First-principles data

We ran PBE+D3(BJ) on Ga2AlB3As6 [P3m1, no. 156] and found that its D_calc is 5.520 g/cm3, its average nearest-neighbor distance ⟨dNN⟩ is 2.236 Å, its cell parameter a is 3.418 Å, its lattice parameter c is 19.27 Å and its first-shell ⟨d⟩ at the As site is 2.421 Å.

When Te2Ta2O9 [Fdd2] is calculated with PBEsol, the D_calc is 7.027 g/cm3, the average nearest-neighbor distance ⟨dNN⟩ is 1.893 Å, the cell parameter a is 7.031 Å, the unit-cell parameter b is 28.90 Å, the lattice parameter c is 7.080 Å and the average of the 5 shortest interatomic distances from the Ta site is 1.947 Å.